Calculated properties

Calculations on As replacing Sb (As_Sb) (4-fold site) in Ba2Cu4GeSb3 in C222, No. 21 (1 of 9 replaced) with PBEsol yield a substitution energy of -0.11 eV.
With r2SCAN, we obtain for Mg2Zn3S4Se in Cm, No. 8 a volume of 21.4 Å³/atom.
With r2SCAN+rVV10, we obtain for a neutral Si vacancy in CaGa2SiN4 in I-42m (32-atom cell, from the pure elements) a defect formation energy of 11.33 eV.
Calculations on the MgZn2S2Se (100) surface in Imm2, No. 44 (film 7.8 angstroms in thickness) with BEEF-vdW yield an electron affinity of 3.81 eV.
Calculations on the MgRh2Ni (100) surface in I-4m2, No. 119 (film 7.5 angstroms in thickness) with vdW-DF yield a work function of 4.11 eV.
With PBEsol, we obtain for the SrAs2O6 (10-11) surface in P63/mcm, No. 193 (film 3.9 angstroms in thickness) an ionization energy of 7.72 eV.
With r2SCAN, we obtain for Sc3BC3 in P4/mmm, No. 123 a density of states within about 0.4 eV of the Fermi level of 0.231 states/eV per atom.
With N12, we obtain for the Ta8Co (110) surface in I4/mmm, No. 139 (film 6.8 angstroms in thickness) a work function of 4.57 eV.
With PBEsol+DMFT, we obtain for Ta2Co2Al in P4/mbm, No. 127 a largest lasting moment of a d shell in the paramagnet of 0.142 μB, a largest instantaneous moment of a d shell of 1.424 μB and a mass enhancement of the quasiparticles of 1.205.
Calculations on the (110) surface of Hf4Pd in I4/mmm (9.0 Å film) with BLYP (remark: doubtful: it includes the strain energy of another functional's geometry) yield a surface energy of 1.36 J/m2.
With HSE06, we obtain for the Ba3Au4Cu2 (010) surface in C2/m, No. 12 (film 6.9 angstroms in thickness) a work function of 2.84 eV.
With PBEsol, we obtain for NiAgCu2 in R-3m, No. 166 a lattice constant a of 2.629 Å, a lattice constant c of 25.13 Å, a density of 9.726 g/cm³, a mean distance to the nearest neighbour of 2.504 Å and a shortest distance between two atoms of 2.462 Å.
Calculations on CrGe2F6 in P-1, No. 2 with BEEF-vdW (remark: doubtful) yield a mean electron mass of 2.74 m_e.
With PBEsol, we obtain for Mn replacing As (Mn_As) in tetragonal Cu3AsS4 (1 of 5 replaced) a substitution energy of -1.17 eV.
Calculations on La3Co2Ge4 in C2/m, No. 12 with PBEsol yield a bulk modulus of 91 GPa.
Calculations on Sn4GeSe5 in I4, No. 79 with MACE-MPA-0 (machine-learned potential) (remark: without LO-TO splitting) yield a top optical phonon of 144 cm-1.
Calculations on Ir replacing Al (Ir_Al) in NiAs-type AlP (1 of 24 replaced) with r2SCAN+SOC yield a density of states within about 0.4 eV of the Fermi level of 0.122 states/eV per atom.
With r2SCAN+D3(BJ)-ATM, we obtain for a neutral H interstitial in Ta4CN in C2/m (36-atom cell, from the pure elements) (remark: doubtful: it includes the strain energy of another functional's geometry) a defect formation energy of 0.08 eV.
Calculations on B substituting for Al (site 1 of 2) in In5Al2Sb7 in Cm (1 in 6) with r2SCAN+D3(BJ) yield a substitution energy of 2.50 eV.
With r2SCAN, we obtain for Hf replacing Ta (Hf_Ta) in CsB2TaO6 in Pmn21, No. 31 (1 of 4 replaced) (remark: doubtful) a substitution energy of 1.15 eV.
Calculations on a neutral vacancy on the Ni sublattice (V_Ni) (10-fold site) in Ni3Si4 in P-1, No. 2 (35-atom supercell, Ni-rich conditions) with r2SCAN yield a defect formation energy of 1.73 eV.
With HSE06, we obtain for a (010) thin film of CdGeN2 (ca. 14 Å thick, in the ordered crystal's own setting, outermost Cd sites occupied by Mg) an ionization energy of 6.25 eV.
Calculations on the Nb7Rh6 (10-11) surface in R-3m, No. 166 (film 4.4 angstroms in thickness) with r2SCAN+SOC yield a density of states within about 0.2 eV of the Fermi level of 1.317 states/eV per atom.
Calculations on the ilmenite-type ZnSnO3 (11-20) surface (film 5.3 angstroms in thickness) with HSE06 yield an electron affinity of 4.74 eV.
Calculations on Ge replacing Sc (Ge_Sc) in thortveitite (Sc2Si2O7) in C2/m, No. 12 (1 of 6 replaced) with PBEsol+SOC yield a net spin moment of the cell of 0.999 μB, a largest spin moment on one atom of 0.337 μB and a largest orbital moment on one atom, in size of 0.000 μB.
With r2SCAN, we obtain for the Co2AgAl (11-20) surface in P3m1, No. 156 (film 4.0 angstroms in thickness) a density of states within about 0.2 eV of the Fermi level of 0.659 states/eV per atom, a spin polarisation near the Fermi level of -32.80 % and a largest spin moment on one atom of 2.139 μB.
With GW (G₀W₀@r2SCAN), we obtain for LaBrI2 in P21/m, No. 11 a calculated smallest direct gap of 4.782 eV.
With PET-OMat-S (machine-learned potential), we obtain for a neutral vacancy on the Mn sublattice (V_Mn) in YMnRuC2 in I-4m2, No. 119 (25-atom supercell, elemental reference states) a defect formation energy of 0.17 eV.
Calculations on HfSi2 in P21/m with PBEsol yield a density of states within about 0.4 eV of the Fermi level of 0.278 states/eV per atom, a shear modulus (Hill average) of 100.9 GPa, a Young's modulus (Hill average) of 243.7 GPa, a Poisson's ratio (Hill average) of 0.207, a longitudinal speed of sound in a polycrystal of 5.779 km/s and a transverse speed of sound in a polycrystal of 3.511 km/s.
With PET-OMAD-S+D3(BJ) (machine-learned potential), we obtain for a neutral native Rb interstitial (Rb_i) in RbKSe5 in Cm, No. 8 (28-atom supercell, elemental reference states) a defect formation energy of -0.27 eV.
With RS-DDH, we obtain for Ge substituting for Ga in AgCd2GaSe4 in I-42m (1 in 5) (remark: doubtful) a net spin moment of the cell of 1 μB.
Calculations on Cr replacing Mn (Cr_Mn) in a sheet of VMn3Te8 (1 of 9 replaced) with HSE06 (remark: doubtful: it includes the strain energy of another functional's geometry) yield a substitution energy of -0.06 eV.